At the DFT-r2SCAN level, the Tm-Co-In compound TmCoIn$_5$ (space group No. 123) shows a percentage lattice strain Δa/a at 1% volume dilatation of 0.34 and a % change in c per 1% change in cell volume of 0.32.
At the r²SCAN+U and HSE06 level, Mg$_{14}$ZnCoO$_{16}$ (magnesium zinc cobalt oxide) (space group No. 47) shows an optical permittivity ε$_{opt}$ of 3.17, an ionic dielectric constant of 7.32, a refraction index of 1.78, a birefringence magnitude of 0.013, a sub-bandgap reflectance of 0.079 and an electronic polarisability of 30.0 Å³ per formula unit.
According to r²SCAN+SOC, conduction electrons in wolframite-type GaTaO$_4$ has a Seebeck coefficient S at T = 900 K and doping concentration 1e+18 cm⁻³ of -754 μV K⁻¹, a Seebeck coefficient S at T = 900 K and doping concentration 1e+19 cm⁻³ of -556 μV K⁻¹, a Seebeck coefficient S at T = 900 K and doping concentration 1e+20 cm⁻³ of -360 μV K⁻¹ and a Seebeck coefficient S at T = 900 K and doping concentration 1e+21 cm⁻³ of -176 μV K⁻¹.
When FeB (Pnma) is measured, the thermal conductivity is 12 W/(m K) (293 K). According to DFT-r2SCAN, beta-FeB (space group Pnma) (at 300 K) (remark: metallic, and in good metals electrons carry most of the heat; the lattice part leaves out scattering by electrons, so may be too high) has a κ$_L$,a of 31 W m⁻¹ K⁻¹, a κ$_L$,b of 51 W m⁻¹ K⁻¹ and a phonon thermal conductivity parallel to c of 37 W m⁻¹ K⁻¹.
According to DFT-r2SCAN, Y$_2$RhSi$_3$ (yttrium rhodium silicide) (space group No. 194) has a highest phonon energy ħω_max of 57 meV.
According to r²SCAN+SOC, conduction electrons in Ca$_2$ScSbO$_6$ (space group No. 14) has a Seebeck coefficient S at T = 600 K and doping concentration 1e+18 cm⁻³ of -615 μV K⁻¹, a Seebeck coefficient S at T = 600 K and doping concentration 1e+19 cm⁻³ of -419 μV K⁻¹, a Seebeck coefficient S at T = 600 K and doping concentration 1e+20 cm⁻³ of -238 μV K⁻¹ and a Seebeck coefficient S at T = 600 K and doping concentration 1e+21 cm⁻³ of -98 μV K⁻¹.
According to DFT-r2SCAN, CaSnV$_2$O$_8$ (calcium tin vanadium oxide) (space group No. 12) (at T = 300 K) has a lattice thermal conductivity of 4.7 W m⁻¹ K⁻¹, a κ$_L$ (isotopically pure) of 4.7 W m⁻¹ K⁻¹, a phonon thermal conductivity for a grain size of 100 nm of 3.4 W m⁻¹ K⁻¹, a lattice contribution to the thermal diffusivity of 2.2 mm²/s, an isochoric heat capacity Cv of 2.14 MJ/(m³ K) and a specific-heat-weighted anharmonic phonon linewidth in percent of frequency of 2.2.
At the r²SCAN+rVV10 level, BiSiTe$_3$ (space group No. 148) (at T = 600 K) shows a frequency ω at which the normalized cumulative κ$_L$ of 100 nm grains reaches 50% of 28 cm-1 and a frequency ω at which the normalized cumulative κ$_L$ of 100 nm grains reaches 90% of 68 cm-1.
At the PBEsol+SOC level, the Ta-W compound TaW (space group No. 65) shows a temperature coefficient of resistance (TCR) at 300 K of 0.36 % per K, a specific electrical resistance at 77 K of 1.0 μΩ-cm, a resistivity of a 8 nm nanowire along the most favorable of the three axes at 300 K of 14 μΩ-cm, an electronic mean free path λ at T = 300 K weighted by contribution to the current of 11 nm, a Drude scattering time τ at 300 K of 12 fs and a carrier thermal conductivity at 300 K according to the Wiedemann–Franz law of 110 W m⁻¹ K⁻¹.
At the DFT-r2SCAN level, BiZn$_2$ScO$_6$ (bismuth zinc scandium oxide) (space group No. 146) (remark: signs depend on the cell's orientation) shows a SHG coefficient d$_{31}$ of -8.67 pm/V, a SHG coefficient d$_{22}$ of -3.50 pm/V, a SHG coefficient d$_{33}$ of 2.13 pm/V and a SHG coefficient d$_{11}$ of 2.07 pm/V.
According to DFT-r2SCAN, Cu$_2$ZnSiSe$_2$S$_2$ (space group No. 5) has a cell volume per atom of 19.4 Å³/atom.
According to DFT-r2SCAN, MgNb4O10 (space group P1) (at 600 K) has a κ$_L$,a of 3.3 W m⁻¹ K⁻¹, a κ$_L$,b of 3.5 W m⁻¹ K⁻¹ and a phonon thermal conductivity parallel to c of 2.9 W m⁻¹ K⁻¹.
According to HSE06+SOC, conduction electrons in PbBi$_6$O$_4$(PO$_4$)$_4$ (space group No. 2) has a Seebeck coefficient S at T = 900 K and doping concentration 1e+18 cm⁻³ of -710 μV K⁻¹, a Seebeck coefficient S at T = 900 K and doping concentration 1e+19 cm⁻³ of -512 μV K⁻¹, a Seebeck coefficient S at T = 900 K and doping concentration 1e+20 cm⁻³ of -314 μV K⁻¹ and a Seebeck coefficient S at T = 900 K and doping concentration 1e+21 cm⁻³ of -118 μV K⁻¹.
At the r²SCAN+U level, BaYFe$_4$O$_7$ (barium yttrium iron oxide) (space group No. 5) shows a formation energy relative to the convex hull of 48 meV/atom and a crystal density of 5.21 g/cc.
At the r²SCAN+SOC level, valence-band holes in CaGe$_4$O$_9$ (space group No. 5) (remark: The holes are so heavy that they may hop rather than move in bands, which the calculation assumes) shows a Seebeck coefficient S at T = 600 K and doping concentration 1e+18 cm⁻³ of 858 μV K⁻¹, a Seebeck coefficient S at T = 600 K and doping concentration 1e+19 cm⁻³ of 660 μV K⁻¹, a Seebeck coefficient S at T = 600 K and doping concentration 1e+20 cm⁻³ of 461 μV K⁻¹ and a Seebeck coefficient S at T = 600 K and doping concentration 1e+21 cm⁻³ of 262 μV K⁻¹.
According to r²SCAN and HSE06, CuTi2O2(PO4)2 (space group P21/c) has a wavenumber of the most intense infrared band of 684 cm-1, a band strength A of the most intense IR absorption of 3518 km/mol, a total intensity of the IR-active modes of 20331 km/mol and a maximum polar-mode LO frequency ω$_{LO}$ of 1231 cm-1.